First-principles data

interstitial B segregant at a Σ9 symmetric tilt grain boundary in BCC Mo (boundary plane (114), tilt axis [1-10]), one B atom per 0.21 nm² of boundary, pulled along its normal at 0 K with the lateral lattice held, 36-site bicrystal 4.5 Å across at its narrowest with boundaries 14 Å apart, strain counted from the clean bicrystal's length, tension positive
functional: PBEsol
stress along the loading direction at 0% strain: -6.1 GPa
stress along the loading direction at 3% strain: 6.7 GPa
stress along the loading direction at 6% strain: 17.2 GPa
stress along the loading direction at 9% strain: 25.3 GPa
stress along the loading direction at 12% strain: 31.5 GPa
stress along the loading direction at 15% strain: 35.9 GPa

Bi_Cu substitutional defect at the Σ5(210)[001] STGB in fcc Cu, one Bi atom per 0.14 nm² of boundary, pulled along its normal at 0 K with the lateral lattice held, 30-site bicrystal 3.6 Å across at its narrowest with boundaries 12 Å apart, strain counted from the clean bicrystal's length, tension positive
functional: RPBE
stress along the loading direction at 0% strain: -11.8 GPa
stress along the loading direction at 3% strain: -6.2 GPa
stress along the loading direction at 6% strain: -1.6 GPa
stress along the loading direction at 9% strain: 1.8 GPa
stress along the loading direction at 12% strain: 4.3 GPa
stress along the loading direction at 15% strain: 6.2 GPa

Cd_Al substitutional defect at the Σ5(210)[001] STGB in fcc Al, one Cd atom per 0.18 nm² of boundary, pulled along its normal at 0 K with the lateral lattice held, 32-site bicrystal 4.0 Å across at its narrowest with boundaries 15 Å apart, strain counted from the clean bicrystal's length, tension positive
functional: PBEsol
remark: not fully relaxed
stress along the loading direction at 18.75% strain: 4.9 GPa
stress along the loading direction at 19.5% strain: 6.0 GPa
stress along the loading direction at 21% strain: 5.6 GPa

Σ3 (111)[1-10] symmetric tilt grain boundary in bcc W, pulled along its normal at 0 K with the lateral lattice held, 30-site bicrystal 4.5 Å across at its narrowest with boundaries 14 Å apart, 450 eV cutoff, strain counted from the clean bicrystal's length, tension positive
functional: PBEsol
stress along the loading direction at 18% strain: 43.3 GPa
stress along the loading direction at 21% strain: 45.9 GPa
stress along the loading direction at 22.5% strain: 46.8 GPa
stress along the loading direction at 23.25% strain: 47.1 GPa